We ran RPBE on YScInN3 [Cmcm] and found that its hole effective mass (harmonic mean over directions) is 0.447 m_0.

When W3MoSe6Te2 [P-6m2] is calculated with r2SCAN meta-GGA (remark: doubtful: the gap is so narrow that the bands may be inverted), the hole effective mass (harmonic mean over directions) is 1.119 m_0.

When cubic Cs$_{3}$Sb (uniaxially strained by +2.4% along [110], zero transverse strain) is calculated with RPBE (remark: doubtful), the hole effective mass (harmonic mean over directions) is 0.778 m_0.

We ran GGA-PBE on ordered Si$_{0.5}$Ge$_{2.5}$N$_{4}$ [#6] (+1.6% uniaxial deformation along [010]) (remark: doubtful) and found that its hole effective mass (harmonic mean over directions) is 1.429 m_0 and its strain energy is 3.472 meV atom⁻¹.

When Ba3HfZrO7 [I4mm] is calculated with GGA-PBEsol, the hole effective mass (harmonic mean over directions) is 1.341 m_0.

When alpha-TeO$_{2}$ (-1.2% uniaxial deformation along [110]) is calculated with GGA-PBE, the hole effective mass (harmonic mean over directions) is 2.312 m_0.

When YScAl2N4 [P2/m] is calculated with revPBE, the hole effective mass (harmonic mean over directions) is 0.474 m_0.

When ordered Ge$_{0.5}$Si$_{0.5}$O$_{2}$ [#65] is calculated with r2SCAN meta-GGA, the hole effective mass (harmonic mean over directions) is 1.270 m_0.

When PbGeSSe [Pmc21] (-1% biaxial strain in the (010) plane) is calculated with GGA-PBEsol (remark: doubtful), the hole effective mass (harmonic mean over directions) is 0.398 m_0.

We ran r2SCAN meta-GGA on half-Heusler TaFeSb and found that its hole effective mass (harmonic mean over directions) is 0.921 m_0, its modulus of rigidity (Hill average) is 97.81 GPa, its Young's modulus (Voigt–Reuss–Hill average) is 250.0 GPa, its stiffness matrix element C11 is 354.9 GPa and its stiffness matrix element C12 is 104.1 GPa.

When CsPbFBr$_{2}$ [#123] (-1.5% uniaxial deformation along [110]) is calculated with DFT-LDA, the hole effective mass (harmonic mean over directions) is 0.156 m_0, the strain energy is 0.386 meV atom⁻¹ and the uniaxial stress (tension positive) is -0.224 GPa.

We ran PBE+D3(BJ) on ordered SnS$_{0.5}$Se$_{1.5}$ [#164] (-1% uniaxial deformation along [1-100]) and found that its hole effective mass (harmonic mean over directions) is 0.776 m_0, its strain energy is 0.743 meV atom⁻¹ and its uniaxial stress (tension positive) is -0.957 GPa.